Simulation summary

1. cubic InP (space group F-43m), Au dopant on an In site, lowest-energy configuration for each charge state: hybrid DFT (HSE06) elastic dipole P at charge -2, Fermi level at the valence band maximum, with P_ij = P δ_ij (positive for expansion of the host) -2.6 eV
2. diamond cubic Si (space group Fd-3m), In–O defect pair (In_{Si}–O_{i}), total magnetization (μB): 1 for q = 0, 0 for q = -1: HSE06 + one-dimensional multiphonon theory (remark: the pair isn't bound at some charges; one vibration describes it poorly; from an extrapolated curve; near or past the s-wave limit, so it only shows fast capture; such values missed their lab check badly, and real capture can be far faster) direct multiphonon hole capture cross-section at 300 K, charge state -1 2.2e-13 cm², direct multiphonon hole capture cross-section at 150 K, charge state -1 3.7e-13 cm², direct multiphonon hole capture cross-section at 450 K, charge state -1 1.5e-13 cm², hole capture coefficient C_p at 300 K by direct multiphonon capture, initial charge state -1 3.4e-06 cm³/s, apparent activation energy E_σ for hole capture at charge -1, from the cross-section near 300 K -0.02 eV
3. non-crystalline In–Ga–Zn oxide with [In]:[Ga]:[Zn] = 10:1:1, O atom (bonded to 3 In and 1 Ga; 3.25 Å from the defect) at an O vacancy (charge +2; the missing O was bonded to 2 In and 1 Ga; nearest metals Ga at 1.3 Å, In at 2.4 Å, In at 2.5 Å, Zn at 2.9 Å and In at 3.3 Å): LAK on r2SCAN geometries (remark: such values missed their lab check; a learned potential made the glass; includes a lasting rearrangement of the glass) nuclear quadrupole coupling constant C_Q of ¹⁷O -2.81 MHz
4. aqueous conversion of [Cu(H2PO4)2(H2O)]⁻ (trigonal planar, singlet, ligand bound by 2 phosphoryl O, protonated at phosphoryl O ×4) to [Cu(H2PO4)2]⁻ (linear, singlet, ligand bound by 2 phosphoryl O, protonated at phosphoryl O ×4), balanced by liquid water; ligand, in any protonation state: phosphate: PBE0-D3(BJ)/SMD//B3LYP-D4 with no outer waters (remark: not checked against measurements) standard ΔG at 25 °C 5.2 kJ mol⁻¹